formula	symmetry	theory	remark	E_form [eV per atom]
ZnSnO3	Amm2	HSE06	-	-1.39
Na2AuPO4	I-42m	MACE-MPA-0 (machine-learned potential)	-	-1.80
K2NaTiOF5	I4mm	AM05	-	-3.11
ordered Mg0.4Hg0.2Zn0.4Te	R3m	PBEsol	-	-0.49
B2 LuZn	-	HSE06	doubtful: it includes the strain energy of another functional's geometry	-0.36
BaIn2Te3Se	C2	rev-vdW-DF2	doubtful: it includes the strain energy of another functional's geometry	-0.80
Ir-Ag-Sn compound IrAgSn4	P4/mmm	r2SCAN	-	-0.06
TiNbCuAl5	P4/mmm	r²SCAN+rVV10	-	-0.29
Ti-Ru-Al compound TiRuAl2	P4/mmm	OFR2	-	-0.52
ordered SnS0.5Se1.5	Pm	r2SCAN	doubtful: it includes the strain energy of another functional's geometry	-0.44
Cu-Al compound Cu7Al	Fm-3m	PET-OMat-S (machine-learned potential)	-	-0.09
InPS3	Immm	MS2	doubtful: it includes the strain energy of another functional's geometry	-0.25
NaLi5O6	Cm	MACE-MPA-0 (machine-learned potential)	-	-1.42
B4N3P	Cm	PET-MAD-S 1.6+D3(BJ) (machine-learned potential)	-	-0.72
copper indium antimonide Cu2In2Sb	P-3m1	HSE06	-	0.06
BaPtGa	P-6m2	BLYP	-	-0.96
Rb2NbSeCl5	I4mm	optB88-vdW	-	-1.92
strontium tin selenide SrSn2Se3	P-3m1	r2SCAN	-	-1.02
NaLiCuPS4	I-4	HSE06	-	-0.82
Al4NPAs2	Amm2	PBEsol	-	-0.48
barium zinc silicide BaZn2Si2	P-3m1	SCAN+rVV10	doubtful: it includes the strain energy of another functional's geometry	-0.06
lanthanum platinum arsenide LaPtAs	P63/mmc	SevenNet-0 (machine-learned potential)	-	-1.32
RuPtCuAl	Pmmm	AM05	-	-0.38
CdPb3Te4	Pmm2	HSE06	-	-0.44
Al2Si2S5O	Cm	r2SCAN	-	-1.18
ordered InGa2As0.5P1.5Bi	C2	r²SCAN+rVV10	-	-0.20
Ti6Cu2RuZn3	Cmmm	PBEsol	-	-0.24
Nb6CN5	P-3m1	HSE06	-	-0.99
HfHgSe2	P3m1	PET-OMat-S (machine-learned potential)	-	-1.00
GaAl4P5	I-4m2	PBEsol	-	-0.54
scandium titanium nitride ScTi2N3	Immm	HSE06	doubtful: it includes the strain energy of another functional's geometry	-1.90
Ca-Li-Zn compound CaLi2Zn2	I4/mmm	HSE06	-	-0.07